DFT results

We ran HSE06-D3(BJ)//r2SCAN+rVV10 on the reaction O-H* + SnCl4 → O-SnCl3* + HCl (first ligand exchange) on InGaZnO4 (amorphous, OH coverage 6.9 nm⁻²) (periodic cell with a 1.16 nm² cross section) (remark: one patch of a glass that a learned potential made; other bonds change too) and found that its calculated final-state band gap Eg of the thin slab (with surface states, without any gas-phase product) is 2.86 eV, its ε_HOMO of the product slab relative to the vacuum level after removal of any volatile product is -7.73 eV and its lowest unoccupied energy level of the product slab with respect to vacuum, without any gaseous by-product is -4.87 eV. When the etch step (*N)(*O)2Si(NH2) + HF(g) + HF(g) → (*N)(*O)2SiF + HF(g) + NH3(g) (HF replacing NH2, with a second HF as the proton's relay) on Si2N2O (amorphous, surface groups per nm²: 1.7 NH2, 3.4 OH, 3.4 NH) (at the silicon atom that originally has 1.63 and 1.64 Å Si-O bonds and 1.71 and 1.72 Å Si-N bonds, losing the 1.71 Å bond, 1.18 nm² per cell) is calculated with HSE06-D3(BJ)//r2SCAN+rVV10 (remark: its edge-sharing tetrahedra may be unusually reactive; one patch of a glass that a learned potential made; one site of one small amorphous model; the surface is metastable, as it has a lower form), the calculated electronic gap of the thin product slab (surface states included, no gas-phase products present) is 5.27 eV, the position of the slab's highest occupied electronic level after the step and loss of any gaseous product (vacuum level set to zero) is -6.61 eV and the vacuum-aligned lowest unoccupied level of the product slab, free of gaseous products is -1.34 eV. We ran HSE06-D3(BJ)//r2SCAN+rVV10 on the reaction PH2* → PH* + H* (decomposition of an adsorbed fragment; the group's H moves to a surface C atom that is two bonds from its site) at two neighbouring top atoms (C-PH2 and bare C) on otherwise H-covered diamond(111) (0.88 nm² cell) (remark: its k-points omit Γ, so the gap may be too wide) and found that its calculated thin-slab Eg including surface states prior to reaction is 2.92 eV, its E_HOMO − E_vac of the slab before the reaction step is -4.72 eV, its slab LUMO energy relative to vacuum before the reaction step is -1.81 eV, its calculated band gap of the thin slab at the transition state (surface states included) is 2.11 eV and its calculated final-state thin-slab band gap (products adsorbed, surface states included) is 1.83 eV. We ran HSE06-D3(BJ)//r2SCAN+rVV10 on the etch step (*Ge)(*Si)GeF2 + HF(g) + H2O(g) → (*Si)GeF3 + *GeH + H2O(g) (HF breaking the Ge-Ge back bond, with H2O as the proton's relay; once the site has reacted with 1 HF) on (2×1)-reconstructed Si0.5Ge0.5(100) surface with each dimer atom terminated by one hydrogen atom (at the Ge that loses its 2.42 Å bond, starting from F at 1.75 and 1.77 Å, Si at 2.39 Å and Ge at 2.42 Å, 1.22 nm² surface cell) (remark: its k-points omit Γ, so the gap may be too wide; one random arrangement of the alloy) and found that its calculated Eg of the thin slab before reaction, surface states included is 2.13 eV, its E_HOMO − E_vac of the slab before reaction is -5.65 eV, its lowest unoccupied level of the slab relative to the vacuum level before reaction is -3.52 eV, its calculated thin-slab band gap including surface states at the transition state is 1.87 eV, its calculated electronic gap of the thin product slab (surface states included, no gas-phase products present) is 2.22 eV and its position of the slab's highest occupied electronic level after the step and loss of any gaseous product (vacuum level set to zero) is -5.89 eV. When the reaction O-H* + SiH2Me2 → O-SiHMe2* + H2 (first ligand exchange) on hydroxylated monoclinic-phase HfO2(-111) at 2.3 terminal plus 2.3 bridging OH per nm² (periodic cell with a 1.31 nm² cross section) is calculated with HSE06-D3(BJ)//r2SCAN+rVV10, the calculated thin-slab Eg including surface states prior to reaction is 5.93 eV, the E_HOMO − E_vac of the slab before the reaction step is -7.75 eV and the slab LUMO energy relative to vacuum before the reaction step is -1.82 eV. When the reaction O-H* + O-AlH2(NEtMe2)* → (O)2AlH(NEtMe2)* + H2 (later ligand exchange; following O-H* + AlH3(NEtMe2) → O-AlH2(NEtMe2)* + H2; the grafted Al is bonded to one O and one OH of the surface) on hydroxylated Al2O3(0001) of the α phase, with 15.3 bridging OH groups per nm² (periodic cell with a 1.37 nm² cross section) is calculated with HSE06-D3(BJ)//r2SCAN+rVV10 (remark: the product probably has a lower form), the calculated final-state band gap Eg of the thin slab (with surface states, without any gas-phase product) is 5.45 eV, the ε_HOMO of the product slab relative to the vacuum level after removal of any volatile product is -6.05 eV and the lowest unoccupied energy level of the product slab with respect to vacuum, without any gaseous by-product is -0.60 eV. We ran HSE06-D3(BJ)//r2SCAN+rVV10 on the reaction O-H* + Zr(NEt2)4 → O-Zr(NEt2)3* + HNEt2 (first ligand exchange) on hydroxylated m-ZrO2(-111) surface with 4.5 nm⁻² of bridging OH (periodic cell with a 1.33 nm² cross section) and found that its calculated thin-slab Eg including surface states prior to reaction is 5.54 eV, its E_HOMO − E_vac of the slab before the reaction step is -7.23 eV, its slab LUMO energy relative to vacuum before the reaction step is -1.69 eV, its calculated band gap of the thin slab at the transition state (surface states included) is 3.69 eV, its calculated final-state band gap Eg of the thin slab (with surface states, without any gas-phase product) is 3.94 eV and its ε_HOMO of the product slab relative to the vacuum level after removal of any volatile product is -5.33 eV. We ran HSE06-D3(BJ)//r2SCAN+rVV10 on the etch step *OH + *OH → *O + H2O(g) (H2O forming from OH and a neighbouring OH; once the site has reacted with 2 HF) on bare hexagonal La2O3(0001) (1.20 nm² cell) (remark: other bonds change too) and found that its calculated electronic gap of the thin product slab (surface states included, no gas-phase products present) is 5.22 eV, its position of the slab's highest occupied electronic level after the step and loss of any gaseous product (vacuum level set to zero) is -6.38 eV and its vacuum-aligned lowest unoccupied level of the product slab, free of gaseous products is -1.16 eV. When the etch step (*Ge)GeH3 + *Ge-H → *Ge + *Ge + GeH4(g) (GeH4 leaving, with a neighbour's H; once the site has reacted with 2 H2) on (111)-oriented germanium in which every top surface atom carries one H atom (periodic slab with a lateral area of 1.25 nm²) is calculated with HSE06-D3(BJ)//r2SCAN+rVV10 (remark: its k-points omit Γ, so the gap may be too wide), the calculated Eg of the thin slab before reaction, surface states included is 1.88 eV, the E_HOMO − E_vac of the slab before reaction is -4.91 eV, the lowest unoccupied level of the slab relative to the vacuum level before reaction is -3.03 eV and the calculated thin-slab band gap including surface states at the transition state is 0.66 eV. When the etch step (*C)SiH3 + H(g) → *C• + SiH4(g) (H• breaking the last Si-C back bond, from the Si side; once the site has reacted with 2 H2) on H-terminated 4H-SiC(0001) (one H per surface Si atom) (periodic slab with a lateral area of 0.98 nm²) is calculated with HSE06-D3(BJ)//r2SCAN+rVV10 (remark: may include the relief of strain in an etched pit; on the hexagonally stacked one of this polytype's two terraces), the calculated electronic gap of the thin product slab (surface states included, no gas-phase products present) is 2.13 eV, the position of the slab's highest occupied electronic level after the step and loss of any gaseous product (vacuum level set to zero) is -6.39 eV and the vacuum-aligned lowest unoccupied level of the product slab, free of gaseous products is -4.26 eV. When the etch step *GaBr2 + HBr(g) → *GaBr2-Br + H (on 1 O) (HBr splitting its H-Br bond; once the site has reacted with 2 HBr) on clean β-Ga2O3(010) surface (periodic slab with a lateral area of 1.37 nm²) is calculated with HSE06-D3(BJ)//r2SCAN+rVV10 (remark: the surface is metastable, as it has a lower form), the calculated Eg of the thin slab before reaction, surface states included is 3.08 eV, the E_HOMO − E_vac of the slab before reaction is -7.26 eV and the lowest unoccupied level of the slab relative to the vacuum level before reaction is -4.18 eV. We ran r2SCAN+rVV10 on the etch step F2(g) → F (on a further Si) + F (on the site's neighbour Si), with the surface's P-Si and Si-Si parted (the first reaction of F2 near the Si-Si back bond of (*Si)2(*SiF)SiF; doped with P; P in place of a subsurface Si, two bonds from the site) on F-terminated Si(100)-(2×1) (one F per dimer atom) (periodic slab with a lateral area of 1.18 nm²) (remark: for very heavy doping, and the dopant's effect is uncertain by about 0.1 eV; its k-points omit Γ, so the gap may be too wide) and found that its calculated electronic band gap of the product-adsorbed thin slab, with surface states included is 1.05 eV. We ran HSE06-D3(BJ)//r2SCAN+rVV10 on the etch step *Ga + *SbH2 + HCl(g) → *Ga-Cl + SbH3(g) (HCl turning SbH2 into SbH3; once the site has reacted with 2 HCl) on bare GaSb(110) (1.58 nm² cell) (remark: its k-points omit Γ, so the gap may be too wide) and found that its calculated Eg of the thin slab before reaction, surface states included is 1.66 eV, its E_HOMO − E_vac of the slab before reaction is -5.64 eV, its lowest unoccupied level of the slab relative to the vacuum level before reaction is -3.98 eV, its calculated electronic gap of the thin product slab (surface states included, no gas-phase products present) is 1.63 eV, its position of the slab's highest occupied electronic level after the step and loss of any gaseous product (vacuum level set to zero) is -5.86 eV and its vacuum-aligned lowest unoccupied level of the product slab, free of gaseous products is -4.23 eV. We ran HSE06-D3(BJ)//r2SCAN+rVV10 on the etch step (*N)2(*NH)SiF + HF(g) + H2O(g) → (*N)2SiF2···*NH2 + H2O(g) (HF adding across the Si-N back bond (to *NH), with H2O as the proton's relay) on a-Si3N4 slab carrying 4.3 F and 4.3 NH per nm² of surface (reacting Si (pre-reaction bonds Si–F 1.59, Si–N 1.69/1.80/1.84 Å), 1.16 nm² slab cell) (remark: one patch of a glass that a learned potential made; one site of one small amorphous model; the surface is metastable, as it has a lower form) and found that its calculated Eg of the thin slab before reaction, surface states included is 4.97 eV, its E_HOMO − E_vac of the slab before reaction is -6.93 eV and its lowest unoccupied level of the slab relative to the vacuum level before reaction is -1.96 eV. When the reaction CH3* → CH2* + H* (decomposition of an adsorbed fragment; the group's H moves to a surface P atom that is three or more bonds from its site, and its C atom bonds to a surface Ga atom that is two bonds from its site) at two bonded surface atoms (Ga-CH3 and P-H) on otherwise bare GaP(110) surface (periodic cell with a 1.25 nm² cross section) is calculated with HSE06-D3(BJ)//r2SCAN+rVV10 (remark: its k-points omit Γ, so the gap may be too wide), the calculated thin-slab Eg including surface states prior to reaction is 2.38 eV, the E_HOMO − E_vac of the slab before the reaction step is -5.88 eV, the slab LUMO energy relative to vacuum before the reaction step is -3.49 eV, the calculated band gap of the thin slab at the transition state (surface states included) is 2.07 eV and the calculated final-state thin-slab band gap (products adsorbed, surface states included) is 2.17 eV. When the reaction O-AlMe(OiPr)* + OH → O-AlMe(OCMe2)* + H2O (hydrogen abstraction by a radical; following O-H* + AlMe2(OiPr) → O-AlMe(OiPr)* + CH4; the grafted Al is bonded to one O and one OH of the surface) on α-cristobalite SiO2(101) with 4.9 single silanols per nm² (1.63 nm² cell) is calculated with HSE06-D3(BJ)//r2SCAN+rVV10, the calculated thin-slab Eg including surface states prior to reaction is 6.22 eV, the E_HOMO − E_vac of the slab before the reaction step is -7.50 eV, the slab LUMO energy relative to vacuum before the reaction step is -1.28 eV, the calculated final-state band gap Eg of the thin slab (with surface states, without any gas-phase product) is 3.20 eV, the ε_HOMO of the product slab relative to the vacuum level after removal of any volatile product is -4.60 eV and the lowest unoccupied energy level of the product slab with respect to vacuum, without any gaseous by-product is -1.40 eV. We ran HSE06-D3(BJ)//r2SCAN+rVV10 on the etch step (*F)(*NH)AlF2 → the surface without it + AlF3(g) (AlF3 leaving; once the site has reacted with 3 HF) on clean (10-10) facet of AlN (periodic slab with a lateral area of 0.93 nm²) and found that its calculated electronic gap of the thin product slab (surface states included, no gas-phase products present) is 3.83 eV, its position of the slab's highest occupied electronic level after the step and loss of any gaseous product (vacuum level set to zero) is -6.16 eV and its vacuum-aligned lowest unoccupied level of the product slab, free of gaseous products is -2.33 eV. We ran HSE06-D3(BJ)//r2SCAN+rVV10 on the reaction AlMe3 → AlMe2* + Me* (dissociative adsorption) on bare Cu2O(111) (periodic cell with a 1.24 nm² cross section) (remark: the reference surface relaxed to a lower form) and found that its calculated thin-slab Eg including surface states prior to reaction is 2.02 eV, its E_HOMO − E_vac of the slab before the reaction step is -5.68 eV, its slab LUMO energy relative to vacuum before the reaction step is -3.65 eV and its calculated final-state thin-slab band gap (products adsorbed, surface states included) is 1.74 eV. We ran HSE06-D3(BJ)//r2SCAN+rVV10 on the etch step *Ga + *NH + HCl(g) + H2O(g) → *Ga-Cl + *NH-H + H2O(g) (HCl splitting its H-Cl bond over Ga and NH, with H2O as the proton's relay) on GaN(10-10) with all outermost Ga and N atoms singly capped by F and H respectively (periodic slab with a lateral area of 0.99 nm²) and found that its calculated Eg of the thin slab before reaction, surface states included is 3.85 eV, its E_HOMO − E_vac of the slab before reaction is -8.71 eV, its lowest unoccupied level of the slab relative to the vacuum level before reaction is -4.86 eV and its calculated thin-slab band gap including surface states at the transition state is 3.86 eV. We ran HSE06-D3(BJ)//r2SCAN+rVV10 on the reaction AlCl3 → AlCl2* + Cl* (dissociative adsorption) on clean anatase-TiO2(101) (periodic cell with a 1.16 nm² cross section) and found that its calculated thin-slab Eg including surface states prior to reaction is 4.04 eV, its E_HOMO − E_vac of the slab before the reaction step is -8.58 eV, its slab LUMO energy relative to vacuum before the reaction step is -4.55 eV and its calculated final-state thin-slab band gap (products adsorbed, surface states included) is 2.98 eV. We ran HSE06-D3(BJ)//r2SCAN+rVV10 on the etch step COF2(g) → COF (on 1 As) + F (on 1 Ga) (COF2 breaking its C-F bond) on bare GaAs(110) (1.35 nm² cell) (remark: its k-points omit Γ, so the gap may be too wide) and found that its calculated Eg of the thin slab before reaction, surface states included is 2.03 eV, its E_HOMO − E_vac of the slab before reaction is -5.70 eV, its lowest unoccupied level of the slab relative to the vacuum level before reaction is -3.67 eV and its calculated electronic band gap of the product-adsorbed thin slab, with surface states included is 2.02 eV. When the reaction Si2H6(g) → SiH3* + SiH3* (dissociative adsorption; SiH3 goes to the In atom and SiH3 to the P atom) at two top atoms that face each other across a trough (bare In and bare P) on adsorbate-free InP(110) (periodic cell with a 1.47 nm² cross section) is calculated with HSE06-D3(BJ)//r2SCAN+rVV10 (remark: its k-points omit Γ, so the gap may be too wide), the calculated thin-slab Eg including surface states prior to reaction is 2.37 eV, the E_HOMO − E_vac of the slab before the reaction step is -5.83 eV, the slab LUMO energy relative to vacuum before the reaction step is -3.46 eV, the calculated band gap of the thin slab at the transition state (surface states included) is 2.32 eV and the calculated final-state thin-slab band gap (products adsorbed, surface states included) is 2.27 eV. When a neutral Sb atom on N's site in Al-adatom (2 × 2) structure of the clean AlN(0001) surface (periodic cell with a 1.00 nm² cross section) is calculated with r2SCAN+rVV10 (remark: includes a rearrangement of the surface; its k-points omit Γ, so the gap may be too wide), the calculated surface-state-inclusive gap of the thin slab with antimony in the second atomic layer is 1.34 eV and the calculated gap of the thin slab with its surface states (with Sb in the fourth atomic layer) is 1.26 eV.